{"compound": "RhPtZnGa", "space_group": "Pmmm, orthorhombic", "method": "HSE06", "lowest zone-center optical phonon frequency (negative if imaginary) [cm-1]": 116.4}
{"compound": "AuCdI3", "space_group": "C2/m", "method": "r2SCAN+D3(BJ)", "lowest zone-center optical phonon frequency (negative if imaginary) [cm-1]": 12.01, "relative permittivity ε_r (electronic contribution, averaged over directions)": 5.598, "mean long-wavelength refractive index": 2.366}